Simulation summary

According to r²SCAN+rVV10, silicon (100)-(2×1) whose dimers each hold one OH and one hydrogen, all OH on the same side of the row, after 1.7 OH per nm² are replaced by chlorine (surface unit cell of 1.18 nm²) has a back-bond scission count per cell of 0.0.